Simulation summary

## zinc-blende ZnSe in F-43m, Al on Zn's site next to In on Zn's site, charge 0, Cs symmetry
HSE06 at r²SCAN's lattice results
mean distance from Al to 3 Se neighbours (for the defect's Al, 64-site cell, one k-point): 2.440 Å